{"formula": "gaseous V(NEtMe)", "case": "name: (ethylmethylamido)vanadium", "xc": "G0W0@ωB97X-D3(BJ)//ωB97X-D3(BJ)", "remark": "not checked against measurements", "binding energy of occupied level 13 (counted from the highest, with levels of like energy grouped) [eV]": 19.1, "binding energy of occupied level 14 (counted from the highest, with levels of like energy grouped) [eV]": 21.1, "binding energy of occupied level 15 (counted from the highest, with levels of like energy grouped) [eV]": 23.8, "binding energy of occupied level 16 (counted from the highest, with levels of like energy grouped) [eV]": 26.9}
{"formula": "gaseous WOBr2", "case": "name: dibromooxotungsten", "xc": "G0W0@ωB97X-D3(BJ)//ωB97X-D3(BJ)", "remark": "not checked against measurements; a ground state's spin is unsure", "binding energy of occupied level 13 (counted from the highest, with levels of like energy grouped) [eV]": 24.2, "binding energy of occupied level 14 (counted from the highest, with levels of like energy grouped) [eV]": 29.0}